crystal; symmetry; method; mean surface energy of the equilibrium shape, from slabs that a learned potential relaxed and DFT didn't [J/m²]; share of the equilibrium shape on its main form of face, from slabs that a learned potential relaxed and DFT didn't [%]; flatness of the equilibrium shape, from slabs that a learned potential relaxed and DFT didn't; elongation of the equilibrium shape, from slabs that a learned potential relaxed and DFT didn't; sphericity of the equilibrium shape, from slabs that a learned potential relaxed and DFT didn't
Al₃BC₃; P6₃/mmc; a learned potential, on slabs that it relaxed and DFT didn't; 2.00; 69; 1; 1.44; 0.85
Zr₂As₃Se; P4/nmm; a learned potential, on slabs that it relaxed and DFT didn't; 0.87; 41; 1.72; 1; 0.86
SrCuSF; P4/nmm; a learned potential, on slabs that it relaxed and DFT didn't; 0.68; 83; 1.17; 1; 0.89
Eu2TiO4; I4/mmm; a learned potential, on slabs that it relaxed and DFT didn't; 1.08; 37; 1.24; 1; 0.89
CaMgF4; I41/a; a learned potential, on slabs that it relaxed and DFT didn't; 0.68; 45; 1.07; 1; 0.95
orthorhombic La₂Ti₂O₇; Cmc2₁; a learned potential, on slabs that it relaxed and DFT didn't; 1.19; 39; 1.48; 1.08; 0.87
Li₂Hf₅(CN₂)₂N₆; P3̄m1; a learned potential, on slabs that it relaxed and DFT didn't; 0.93; 49; 2.14; 1; 0.78
ScHfSb; Cmcm; a learned potential, on slabs that it relaxed and DFT didn't; 1.13; 43; 1.56; 1.01; 0.86